Simulation summary

We ran HSE06 hybrid DFT on neutral V_Hf in HfTiRh6 (#123) (32-site supercell, all Δμ = 0 relative to the elemental phases) (remark: doubtful: it includes the strain energy of another functional's geometry) and found that its ΔEf is 6.30 eV.
When neutral Li_i in Fr2GeAs2 (#15) (30-site supercell, all Δμ = 0 relative to the elemental phases) is calculated with HSE06 hybrid DFT (remark: doubtful: it includes the strain energy of another functional's geometry), the ΔEf is 0.72 eV.
We ran HSE06 hybrid DFT on neutral V_Sc (next to 3 Ga, 3 Sb and 8 Sc) in Sc10Ga3Sb3 (#189) (32-site supercell, all Δμ = 0 relative to the elemental phases) (remark: doubtful: it includes the strain energy of another functional's geometry) and found that its ΔEf is 2.00 eV.
When neutral Mg_i in Mg2La3Ga9 (#12) (28-site supercell, all Δμ = 0 relative to the elemental phases) is calculated with optPBE-vdW (remark: doubtful: it includes the strain energy of another functional's geometry), the ΔEf is 0.82 eV.
When neutral N_i in Co2AlGe2 (#164) (30-site supercell, all Δμ = 0 relative to the elemental phases) is calculated with SevenNet-l3i5 (machine-learned potential), the ΔEf is 1.41 eV.
We ran PET-OMat-S (machine-learned potential) on a neutral C-on-N antisite (site 4 of 5) in Hf5TiCN5 (Pm) (24-atom cell, from the pure elements) and found that its ΔEf is 1.36 eV.
We ran HSE06 hybrid DFT on neutral V_As (9-fold site) in Zr2TiPdNi3As4 (#1) (33-site supercell, all Δμ = 0 relative to the elemental phases) (remark: doubtful: it includes the strain energy of another functional's geometry) and found that its ΔEf is 3.83 eV.
We ran MACE-MPA-0 (machine-learned potential) on neutral V_La (next to 5 Al, 4 Au and 2 La) in La3AuAl3 (#12) (42-site supercell, all Δμ = 0 relative to the elemental phases) and found that its ΔEf is 2.56 eV.
When neutral O_i in K2Cd2STe2 (#12) (28-site supercell, all Δμ = 0 relative to the elemental phases) is calculated with SevenNet-0 (machine-learned potential), the ΔEf is -0.53 eV.
When a neutral Pd-on-Au antisite in PdAuO2 (P63/mmc) (32-atom cell, from the pure elements) is calculated with r2SCAN meta-GGA, the ΔEf is -0.32 eV.
We ran PET-OMat-S (machine-learned potential) on neutral H_i in LiRuF6 (#149) (24-site supercell, all Δμ = 0 relative to the elemental phases) and found that its ΔEf is -0.89 eV.
When neutral V_Ag (site 1 of 2) in Ag3GaAl2 (#59) (24-site supercell, all Δμ = 0 relative to the elemental phases) is calculated with r2SCAN meta-GGA, the ΔEf is 0.60 eV.
We ran DFT (PBEsol) on a neutral Ti-on-Ta antisite in TiTa2Mo5 (I4/mmm) (32-atom cell, from the pure elements) and found that its ΔEf is 0.18 eV.
We ran PET-MAD-S 1.6 (machine-learned potential) on a neutral In vacancy (5-fold site) in BaAuIn3 (I4mm) (25-atom cell, from the pure elements) and found that its ΔEf is 1.32 eV.
We ran r2SCAN meta-GGA on neutral Zn_i in HgZn5Te6 (#115) (24-site supercell, all Δμ = 0 relative to the elemental phases) and found that its ΔEf is 1.44 eV.
We ran DFT (PBEsol) on neutral V_Sn (8-fold site) in Co5Ga3Sn2 (#11) (40-site supercell, all Δμ = 0 relative to the elemental phases) (remark: doubtful: it relaxed to a cell whose proportions differ from the given one's by over 8%) and found that its ΔEf is 3.16 eV.